DFT results

vdW-DF predicts that MgSnSeTe [P6₃mc, no. 186] has a theoretical minimum vertical band gap of 1.373 eV.